Calculated properties

La/V co-substituted anatase TiO2 with 1 La and 1 V on the Ti sublattice per 16 f.u., lowest arrangement found, stress-free, space group P1
functional: r2SCAN+rVV10
remark: not checked against measurements
fractional contribution of oxygen to the valence band edge: 0.97
fraction of V character at the bottom of the conduction band: 0.75
fraction of O character at the bottom of the conduction band: 0.15
fraction of Ti character at the bottom of the conduction band: 0.11

perovskite BaTiO3 with 4 K for Ba and 4 Nb for Ti in 8 formula units, one quasi-random cell, stress-free, space group Cc
functional: r2SCAN+rVV10
remark: not checked against measurements
fractional contribution of oxygen to the valence band edge: 0.99
fraction of Nb character at the bottom of the conduction band: 0.67
fraction of Ti character at the bottom of the conduction band: 0.25
fraction of O character at the bottom of the conduction band: 0.07

Y/P co-substituted anatase TiO2 with 1 Y and 1 P on the Ti sublattice per 16 f.u., lowest arrangement found, stress-free, space group Pm
functional: r2SCAN+rVV10
remark: not checked against measurements
fractional contribution of oxygen to the valence band edge: 0.96
fraction of Ti character at the bottom of the conduction band: 0.97

Ga/Sb co-substituted anatase TiO2 with 1 Ga and 1 Sb on the Ti sublattice per 16 f.u., lowest arrangement found, stress-free, space group Pm
functional: r2SCAN+rVV10
remark: not checked against measurements
fractional contribution of oxygen to the valence band edge: 0.96
fraction of Ti character at the bottom of the conduction band: 0.97